Simulation summary

1. Re5Al3 [P4/nmm, no. 129]: r2SCAN meta-GGA total magnetic moment per atom 0.00 μB per atom
2. ScMo3B8 [P6/mmm]: r2SCAN meta-GGA total magnetic moment per atom 0.00 μB per atom
3. Na2GeS3 [Cmc21, no. 36]: r2SCAN meta-GGA total magnetic moment per atom 0.00 μB per atom
4. Mg2MnCu3Sb3 [Imm2, no. 44]: r2SCAN meta-GGA total magnetic moment per atom 0.00 μB per atom
5. Fe3Sb [Pm-3n, no. 223]: r2SCAN meta-GGA total magnetic moment per atom 1.97 μB per atom
6. Os2O3Br4 [Pmmm, no. 47]: vdW-DF-cx total magnetic moment per atom 0.00 μB per atom
7. Y2Zr2O7 [Fd-3m, no. 227]: HSE06 hybrid DFT total magnetic moment per atom 0.00 μB per atom
8. SnTa2MoSe3S3 [P63, no. 173]: HSEsol total magnetic moment per atom 0.00 μB per atom
9. LiNbO2F2 [P21]: r²SCANh total magnetic moment per atom 0.00 μB per atom
10. PtGeIrAsS2 [Pc, no. 7]: r²SCAN+rVV10 total magnetic moment per atom 0.00 μB per atom
11. SrCa3Al4Ge4 [P-6m2]: r2SCAN meta-GGA total magnetic moment per atom 0.00 μB per atom
12. BeCr2O4 [Fd-3m, no. 227]: r²SCAN+U total magnetic moment per atom 0.00 μB per atom